Within a mean-field microkinetic model on r2SCAN+rVV10//rev-vdW-DF2 (worse than guessing on published processes), an AB-type thermal ALD process for Ru on Ru(0001) (A = Ru(acac)2(CO)₂, B = O₂) (doses: 10 Pa for 2 s then 100 Pa for 10 s, with 5 s purges, acac: acetylacetonate) (remark: this model missed its lab check; the model has no sink for the precursor's carbon, so any that stays limits growth; no growth of Ru, with solid RuO2 favoured; that may be false, as this functional puts deposition too far uphill) is found to have a net growth per cycle (GPC) of Ru at 100 °C of 0.00 atoms/nm².